Calculated properties

Q: What does PBEsol ΔSCF on HSE06 geometries give for an O atom (bonded to 2 Si at 1.63 to 1.69 Å with an angle of 117°; 3.3 Å from the defect's centre; 0.5 Å into the Si from the interface) at a Si dangling bond (backed by three Si, a model of the Pb1 centre) (charge 0; spin moment 1 μB; 1.0 Å into the Si from the interface) in a stack of Si(001)–SiO₂ interface subjected to a biaxial compression of 1.5% (remark: atoms' shifts narrowly missed their lab check; one small model of the interface; the mean of any spin-split line)?
A: The O 1s core-level shift (CLS) referenced to the same atom in the defect-free cell is -0.03 eV.